Simulation summary

Within HSE06@PBE, a sheet of InGaSSe (two layers, parallel, Se over a hollow) is found to have a calculated lowest direct bandgap of 1.950 eV.
Within rev-vdW-DF2, a sheet of GeC (two layers, turned 180°, C over Ge) is found to have a calculated lowest direct bandgap of 2.017 eV.